Crystal & Case & Functional & Remark & Free-surface segregation energy from an interstitial site in bulk NiSi2 (negative if bound), solute on the TiN fracture surface [eV] \\
\hline
interstitial F at the metastable form of the coincidence interface of Si-terminated NiSi2(111) with N-terminated TiN(111) & one solute atom per 0.88 nm², matched at 7:12 surface cells, rotated by 10.9°, TiN strained by -2.8% and -2.8% & r2SCAN meta-GGA & not checked against measurements; an idealized interface, with no sites tried inside the TiN; the clean interface may be only metastable; the fracture surfaces are metastable; the conductor would break within itself first & -3.81 \\